Simulation summary

EV93 run on CoPdAg2F6 (P-1) (remark: doubtful: the gap is so narrow that the bands may be inverted) finished: average electron effective mass = 1.93 m0
HSEsol+SOC run on CaY2Se4 (Imma) finished: average electron effective mass = 0.39 m0
PBEsol run on YScCO (C2/m) (remark: doubtful: the gap is so narrow that the bands may be inverted) finished: average electron effective mass = 0.29 m0
r2SCAN run on Ca2AgAu3Si2S8 (P2) finished: average electron effective mass = 0.31 m0
rev-vdW-DF2 run on Lu5SbTeO12 (P1) finished: average electron effective mass = 2.44 m0
WC run on GaYO3 (R-3c) finished: average electron effective mass = 0.51 m0
PBEsol run on La5NO2Se4 (C2/m) finished: average electron effective mass = 1.24 m0
WC run on AgSbHF5 (I4mm) finished: average electron effective mass = 0.40 m0
HSEsol run on M-gadolinium niobate (remark: doubtful) finished: average electron effective mass = 1.30 m0
PBEsol run on SrNiH6 (R-3m) finished: average electron effective mass = 0.40 m0
HSE06+D3 run on ZrPtSSe3 (Cm), sheet, 2 layers finished: average electron effective mass = 0.38 m0
r2SCAN run on Pb2CN2BrCl (Cm) finished: average electron effective mass = 0.69 m0
HSE12s run on Pb5S2I6 (C2/m), freestanding sheet, layer number N = 1 finished: average electron effective mass = 0.40 m0
PBEsol+D3(BJ) run on ordered Cd0.75Zn0.25S0.75Te0.25 (R3m) finished: average electron effective mass = 0.11 m0
WC run on ZrAuGa (F-43m) finished: average electron effective mass = 0.35 m0
TASK run on Ga2CaSiN4 (I-42m) finished: average electron effective mass = 0.26 m0